First-principles data

ferroelectric LiTaO3 (space group R3c, No. 161), tungsten-for-lithium substitution, with the pure elements as reservoirs; r²SCAN with HSE06 band edges (remark: an unsure finite-size correction; not checked against measurements); midgap formation energy 0.02 eV; ground-state defect charge for EF − EV = Eg/2 5 e
wurtzite GaN (space group P63mc), interstitial K, with the pure elements as reservoirs; r²SCAN with HSE06 band edges (remark: a lower state may be missing; not checked against measurements); midgap formation energy 7.36 eV; ground-state defect charge for EF − EV = Eg/2 1 e
ordered Hf0.5Zr0.5O2 (space group P-1, No. 2), chromium-for-zirconium substitution, an ordered alloy, with the pure elements as reservoirs; r²SCAN with HSE06 band edges (remark: not checked against measurements); midgap formation energy 5.28 eV; ground-state defect charge for EF − EV = Eg/2 -1 e
2H-MoSe2, chlorine-for-selenium substitution, with the pure elements as reservoirs; rev-vdW-DF2 with HSE06 band edges (remark: not checked against measurements); midgap formation energy 0.32 eV; ground-state defect charge for EF − EV = Eg/2 1 e
alpha-Ga2O3 (space group R-3c, No. 167), silicon-for-oxygen substitution, with the pure elements as reservoirs; r²SCAN with HSE06 band edges (remark: an unsure finite-size correction; not checked against measurements); midgap formation energy 2.64 eV; ground-state defect charge for EF − EV = Eg/2 6 e
HfO2 (space group Pca2_1, No. 29), niobium-for-hafnium substitution, in the growth that favours it most, with chemical potentials relative to the elements of -0.73 eV for Nb and -3.7 eV for Hf; r²SCAN with HSE06 band edges (remark: not checked against measurements); midgap formation energy -0.35 eV
Si2CN4 (space group Aea2, No. 41), oxygen-for-nitrogen substitution, on the 8b site with 1 C neighbours at a mean 1.21 Å, with the pure elements as reservoirs; r²SCAN with HSE06 band edges (remark: not checked against measurements); midgap formation energy -0.29 eV; ground-state defect charge for EF − EV = Eg/2 0.00 e
GaAs, cadmium-for-gallium substitution, with the pure elements as reservoirs; rev-vdW-DF2 with HSE06 band edges (remark: not checked against measurements); midgap formation energy 0.96 eV; ground-state defect charge for EF − EV = Eg/2 -1 e